Simulation summary

Task: estimate the r²SCAN result for interstitial Cu at the Σ19 (331)[1-10] symmetric tilt grain boundary in diamond-cubic Si (most stable interstitial site, charge 0, one solute atom per 0.97 nm²) (remark: not checked against measurements).
Answer: solute segregation energy, referenced to an interstitial site in bulk Si (negative values favour segregation) -0.32 eV